Simulation summary

## freestanding HfO2 membrane with (111) faces and 3 cation layers, derived from the polar oIII polymorph (Pca2_1), polar along c, added OH⁻/H⁺ ion pairs at 1 per 45 Å² cell, anion on the positive face and cation on the negative
LDA on r2SCAN+rVV10 geometries results
remark: not checked against measurements; sensitive to the arrangement of H
vacuum level at the polarization's positive face minus that at its negative face: 0.37 eV

## freestanding ZrO2 membrane with (111) faces and 5 cation layers, derived from the polar oIII polymorph (Pca2_1), polar c axis, 1 O replaced with Cl (2 Cl per O) on each face of a 46 Å² surface cell
PBEsol on r2SCAN+rVV10 geometries results
remark: not checked against measurements; it may have no barrier to the lower form; only metastable
vacuum level at the polarization's positive face minus that at its negative face: -1.45 eV

## a free-standing (001) film of 6 cation layers cut from polar orthorhombic (Pca21) Hf0.5Zr0.5O2, polar axis c, Hf and Zr in alternate planes, with 1 H2O taken up on each face per 26 Å² cell, faces named by its polarization as cut
PBEsol on r2SCAN+rVV10 geometries results
remark: not checked against measurements; the film left that phase as it relaxed, and what it became depends on the search; sensitive to the arrangement of H
vacuum level at the polarization's positive face minus that at its negative face: 0.51 eV